Simulation summary

Crystal; Space group; System; Theory; Remark; Result
bare Mo(110); -; "reaction MoO2Cl2 → MoO2Cl* + Cl* at a full inhibitor layer of 1,3-dimethylimidazol-2-ylidene (bound by IMe → C5H7N2* + ½ H2; 2.6 per nm²), less one molecule per cell,, 1.54 nm² cell, gas at 10 Pa"; transition-state theory on optB88-vdW//r2SCAN+rVV10; "not checked against measurements; a structure isn't fully relaxed; from a constrained structure, not a true saddle; its electronic state is in doubt; with estimated vibrations"; "activation energy for reaction out of the adsorbed state from the Arrhenius equation at 400 °C 0.87 eV; log k (base 10, k in s⁻¹) for the surface reaction from the adsorbed state at 400 °C 6.7; log k_b (base 10, backward reaction, s⁻¹) at 400 °C 10.7; log10(forward TOF / s⁻¹) at 400 °C, without the back reaction 4.2"
α-cristobalite SiO2(101) with 4.9 single silanols per nm²; -; "reaction O-MoCl4* + GeH4 → O-MoHCl3* + GeH3Cl (ligand swap with a co-reactant; following O-H* + MoCl5 → O-MoCl4* + HCl; the grafted Mo is bonded to one O of the surface), 1.63 nm² cell"; r2SCAN+rVV10; -; "q_B(reacting Mo, TS) 2.15 e; q_B(reacting Cl, TS) -0.54 e; q_B(reacting Ge, TS) 1.47 e; q_B(reacting H, TS) -0.34 e"
Ta4N3; No. 139; Ru substitutional on N (Ru_N), ordered alloy, lowest-energy inequivalent site, rich limits from the pure elements or spontaneous vacancy formation, competing phases ignored; r²SCAN; not checked against measurements; "E_sol(Ru), Ta-rich, μ_Ru = E_bulk(Ru) 5.83 eV; E_sol(Ru), N-rich, μ_Ru = E_bulk(Ru) 6.20 eV"
gas-phase proton-transfer reaction NbF5 + CH3OH → Nb(CH3O)F4 + HF; -; -; transition-state theory with Eckart tunneling on PBE0-D3(BJ)//ωB97X-D3(BJ); the same calculation in ωB97M-V missed its lab check on rates; "decadic logarithm of the reaction rate constant in cm³ per molecule per second at 100 °C in the high-pressure limit -14.1; decadic logarithm of the reaction rate constant in cm³ per molecule per second at 200 °C in the high-pressure limit -14.0; decadic logarithm of the reaction rate constant in cm³ per molecule per second at 300 °C in the high-pressure limit -14.0; decadic logarithm of the reaction rate constant in cm³ per molecule per second at 400 °C in the high-pressure limit -13.9"